Computed values

| crystal | symmetry | system | experiment | functional | remark | result |
|---|---|---|---|---|---|---|
| rhombohedral ordered Sc0.4In0.6N(11-20) surface | R3m, rhombohedral | 3.5 Å film | - | HSE06 | - | E_vac − E_CBM 2.7 eV |
| τ-MnAl | - | - | MnAl (τ, P4/mmm): ordered moment 1.94 μB (for Mn) | LDA | - | electronic density of states near the Fermi level (within about 0.4 eV) 0.655 states/eV per atom; DOS spin polarization near E_F -33.12 %; maximum local spin moment 2.403 μB |
| orthorhombic Al1 As1 Ga6 Sb6 | Imm2, orthorhombic | Ge replacing Sb (site 3 of 3), 1 in 12 | - | r²SCAN | doubtful | ΔE_sub 0.7 eV |
| TiMoC | R3m | B substituting for C (site 2 of 2), 1 in 8 | - | HSE12 | - | electronic density of states near the Fermi level (within about 0.4 eV) 0.443 states/eV per atom |